Computed values

At the PBEsol level, In5PSb4 in Imm2 shows a formation energy from the elements of -0.08 eV per atom.

At the vdW-DF-C09 level, Ti2Pt2GeSi in P-4m2 (remark: doubtful: it includes the strain energy of another functional's geometry) shows a formation energy from the elements of -0.88 eV per atom.

At the MS2 level, L11 PtCu in R-3m shows a formation energy from the elements of -0.16 eV per atom.

According to LDA, HfTaGa in P4/nmm has a formation energy from the elements of -0.38 eV per atom.

According to WC, BaSr2FeO5 in Immm (remark: doubtful) has a formation energy from the elements of -2.56 eV per atom.

According to LDA, Ag2ZnPbSe4 in I-4 has a formation energy from the elements of -0.24 eV per atom.

According to PBEsol, CrFePt2Pd2Cu2 in C222 (remark: not the ground state) has a formation energy from the elements of -0.13 eV per atom.

At the MS-B86bl level, Al3Pt in Pm-3m shows a formation energy from the elements of -0.51 eV per atom.

At the HSE06 level, ScNb2Al4 in I4/mmm shows a formation energy from the elements of -0.48 eV per atom.

At the r²SCAN+SOC level, V8Pt in I4/mmm shows a formation energy from the elements of -0.23 eV per atom.

At the r²SCAN+SOC level, A15 V3Au in Pm-3n shows a formation energy from the elements of -0.11 eV per atom.

At the r2SCAN level, Na5CuO2Te in P4/mmm shows a formation energy from the elements of -1.25 eV per atom.

According to r2SCAN, Ge2Bi2O5 in P-3m1 (remark: doubtful: it includes the strain energy of another functional's geometry) has a formation energy from the elements of -0.73 eV per atom.

At the MACE-MPA-0 (machine-learned potential) level, LaPt4Zn in Cmmm shows a formation energy from the elements of -0.84 eV per atom.

At the HSE06 level, InGa5P4As2 in P3m1 shows a formation energy from the elements of -0.44 eV per atom.

At the PBEsol level, ScIn2 in P6/mmm shows a formation energy from the elements of -0.35 eV per atom.

At the MACE-MPA-0 (machine-learned potential) level, ScTaN2O in Pmc21 shows a formation energy from the elements of -1.90 eV per atom.

At the PBEsol level, Ba2Zn4AlGaSn2 in Amm2 shows a formation energy from the elements of -0.38 eV per atom.

At the WC level, Li2PdF3Cl in Amm2 shows a formation energy from the elements of -1.84 eV per atom.

According to r²SCAN+SOC, In3AsSb2 in P3m1 has a formation energy from the elements of -0.27 eV per atom.

According to PBEsol, Cu2In2Sn in P-3m1 has a formation energy from the elements of 0.07 eV per atom.

At the r2SCAN level, ZrNbB4 in Pmma (superlattice with 2/2 periodicity) shows a formation energy from the elements of -0.90 eV per atom.

At the revTPSS level, MgTi2Pt2 in Immm shows a formation energy from the elements of -0.59 eV per atom.

At the SOGGA level, Sc3VRu4 in P4/mmm shows a formation energy from the elements of -0.43 eV per atom.